When interstitial O in amorphous In-Ga-Zn oxide (In:Ga:Zn = 4:1:1) (at a site where it rests at charge 0 as a peroxide ion, with O bonded to Zn at 2.08 Å, In at 2.16 Å, and O bonded to In at 2.18 Å, In at 2.31 Å, Zn at 2.36 Å) is calculated with DD-PBE0 (remark: a learned potential made the glass; not checked against measurements, and a related check on crystals missed; a single hole may be bound too weakly; one site in one model), the effective electron–electron correlation energy U is -1.02 eV.
We ran r2SCAN+rVV10 on the etch step *RuO2Cl + *Cl → RuO2Cl2(g) (the Ru is an adatom, and takes Cl from the terrace) on Ru(101̄0) with a terrace Cl coverage of 6.5 nm⁻² (simulation cell with a 0.92 nm² cross-section parallel to the surface) (remark: not checked against measurements; a higher saddle may lie on the way; r2SCAN+rVV10's magnetism here may be an artefact; the saddle may be that of another motion) and found that its activation energy barrier is 0.78 eV and its overall barrier including desorption (largest rise from any state to a later one) is 6.17 eV.
When HCHO on Rh(100) is calculated with r2SCAN+rVV10//rev-vdW-DF2 (remark: the same calculation in rev-vdW-DF2 missed its lab check on binding energies), the adsorption free energy in the harmonic approximation at 200 °C and 10 Pa is -0.59 eV, the adsorption free energy in the harmonic approximation at 300 °C and 10 Pa is -0.32 eV and the adsorption free energy in the harmonic approximation at 400 °C and 10 Pa is -0.06 eV.
We ran ωB97M-V/SMD//B3LYP-D4 on the second intermediate in the aqueous cleavage of the Si-Si bond of Si(SiH3)(SnH3)(OH)-SiH3 (a cluster model of SiGeSn) by HF2⁻ (3 further explicit waters, etchant at 1 mol/L, associative path; at this point: with the bond broken and a new group on the center) and found that its IAO charge on the central Si atom is 1.05 e, its net atomic charge of the leaving Si from IAO population analysis is -0.27 e and its Wiberg bond index (WBI) for the new Si-F bond is 0.59.
We ran r2SCAN+rVV10 on the etch step *Al + *NH2 + HCl(g) → *Al-Cl + NH3(g) (HCl turning NH2 into NH3; once the site has reacted with 1 HCl) on NH₂- and H-covered (101̄0) face of AlN (one NH₂ on each topmost aluminum, one H on each topmost nitrogen) (computational cell spanning 0.93 nm² in the surface plane) (remark: includes the relief of any strain from the step before) and found that its zero-point contribution to ΔE_rxn from separated reactants to separated products is -0.01 eV.
When a F interstitial paired with an O interstitial in diamond cubic silicon (total spin moment of 1 μB in the 0 charge state and 0 μB in the -1 charge state, with a metastable structure in the 0 charge state) is calculated with DD-r2SCAN (remark: one charge is never the lowest (negative U); such barriers missed their lab check, and real ones can be far lower), the electron capture barrier Eb (classical, CCD, initial charge state q = 0) is 0.13 eV.
We ran r2SCAN molecular dynamics on one impact of a neutral 25 eV He atom on reconstructed clean β-Si₃N₄(0001) (normal incidence, impact parameters 1.78 Å to N (0.8 Å deep) and 0.46 Å to Si (1.9 Å deep), slab at 0 K, depth measured from the topmost host atom, positive inward) (remark: the pseudopotentials make the closest collision's repulsion too low; one trajectory, not a mean) and found that its kinetic energy carried by the projectile 0.4 fs into the trajectory is 24.97 eV, its kinetic energy carried by the projectile 2.2 fs into the trajectory is 24.81 eV, its kinetic energy carried by the projectile 4.1 fs into the trajectory is 24.09 eV, its kinetic energy carried by the projectile 6 fs into the trajectory is 21.91 eV, its kinetic energy carried by the projectile 8.4 fs into the trajectory is 9.45 eV and its kinetic energy carried by the projectile 8.9 fs into the trajectory is 7.62 eV.
We ran HSE06 on Mo on Sb's site in orthorhombic Sb2Se3 (Pnma) (on the 4c site with 5 Se neighbours at a mean 2.84 Å) (remark: this charge state isn't settled) and found that its shortest Mo–Se separation, defect charge +3 is 2.25 Å, its displacement of Mo from the lattice site in charge state +3 is 0.72 Å, its shortest Mo–Se separation, defect charge +2 is 2.25 Å, its displacement of Mo from the lattice site in charge state +2 is 0.77 Å, its shortest Mo–Se separation, defect charge 0 is 2.48 Å and its displacement of Mo from the lattice site in charge state 0 is 0.24 Å.
We ran harmonic transition-state theory on r2SCAN+rVV10//rev-vdW-DF2 on the cyclo[C(CC)CCCHCH](a) → CHCHC(CC)CC(a) step on a RuAl(110) slab with mixed Al–Ru termination (remark: the same calculation in rev-vdW-DF2 missed its lab check on barriers; the slab's lower magnetic state isn't used) and found that its 200 °C forward rate constant, log10(k/s⁻¹) is -3.4, its 300 °C forward rate constant, log10(k/s⁻¹) is -0.5, its 400 °C forward rate constant, log10(k/s⁻¹) is 1.6 and its base-10 logarithm of the reverse reaction rate constant in s⁻¹ at 300 °C is 5.3.
When vacancy-compensated Eu-doped Hf₀.₅Zr₀.₅O₂ in the antipolar Pbca structure, 18.8% Eu on cation sites, 4.69% V_O on O sites (zero external stress, random alloy modelled by one Hf₁₃Zr₁₃Eu₆O₆₁ SQS) is calculated with HSE06 on r2SCAN+rVV10 geometries (remark: not checked against measurements; the polar phase is strongly distorted; a more distorted form of the stress-free polar phase is lower; the antipolar phase is strongly distorted; a more distorted form of the stress-free antipolar phase is lower; 4f levels left out), the highest occupied energy level vs. that of the polar Pca2_1 polymorph, aligned on the anions is -0.05 eV and the conduction band edge relative to that of the polar Pca21 phase, with levels aligned at the anions is -0.03 eV.
We ran RPBE//rev-vdW-DF2 on MoO₂Br₂* → MoOBr₂* + O* on Br-precovered, Si-terminated tetragonal MoSi₂(112) (6.5 Br/nm²) (1.24 nm² of surface per periodic cell) (remark: the layer has a lower arrangement that the search missed; the saddle has no imaginary mode on a rigid slab; the surface itself rearranges) and found that its transition-state energy referenced to the vapor-phase reactant is 1.86 eV and its TS energy shift, covered minus clean surface, gas-referenced is 2.89 eV.
When a Ga atom (with a share of the trapped electrons; neighbours O at 1.88, 1.89 and 1.95 Å; nearest metal Zn at 2.46 Å; 1.91 Å from the defect) at an O vacancy (charge 0; the missing O was bonded to 1 Ga and 3 Zn; nearest metals Zn at 1.2 Å, Ga at 1.9 Å, Zn at 2.3 Å, Zn at 2.6 Å and Zn at 3.6 Å) in amorphous InGaZnO_x (In/Ga/Zn molar ratio 2/1/2) is calculated with HSE06 ΔSCF on r2SCAN geometries (remark: not checked against measurements; a learned potential made the glass), the Ga 2p core-level binding energy shift relative to the Ga average in the defect-free film is -0.81 eV.
When a Zn atom (bonded to 4 O; 3.83 Å from the defect) at an O vacancy (charge 0; the missing O was bonded to 2 Ga and 1 Zn; nearest metals Ga at 1.5 Å, Ga at 1.7 Å, Ga at 3.5 Å, Ga at 3.6 Å and Zn at 3.6 Å) in amorphous Ga-Zn mixed oxide with a molar Ga-to-Zn ratio of 1:1 is calculated with LAK on r2SCAN geometries (remark: such values missed their lab check; a learned potential made the glass; includes a lasting rearrangement of the glass), the ⁶⁷Zn NMR quadrupolar coupling parameter C_Q is 18.9 MHz.
When an ordered monolayer of the carboxylic acid C8H8O2 (R-COOH → RCOO* + H*, R = benzyl, H* on a surface anion) on clean TiO₂ anatase (101) (5.17 × 10¹⁴ molecules/cm², 2 per cell) is calculated with rev-vdW-DF2 (remark: this kind of calculation missed its lab check; such changes were mostly too negative), the surface-dipole contribution to the work function change on coating (vacuum-level step, no band bending) is -0.80 eV.
We ran r2SCAN+rVV10 on the band of the Si-O stretch of OH bonded to Si (2 modes per cell) at the reacting site before the step Hf-O-H* + InMe3 → Hf-O-InMe2* + CH4 (earlier: HfCl4 binds at O-H and loses Cl as HCl, then H2O replaces the grafted group's Cl with OH, releasing HCl (three times)) on hydroxylated α-cristobalite SiO₂(101) (single silanols, 4.9 OH/nm²) (cell covering 1.6 square nanometres) (remark: such values missed their lab check in r2SCAN+rVV10) and found that its intensity-weighted harmonic frequency ΣI_iω_i/ΣI_i is 949 cm⁻¹ and its harmonic frequency ω of the deuterated analog (D for H) is 956 cm⁻¹.
We ran ωB97X-D3(BJ) on gaseous Ti(N(CH3)2)(CH3)Cl2 and found that its dipole moment is 3.93 D.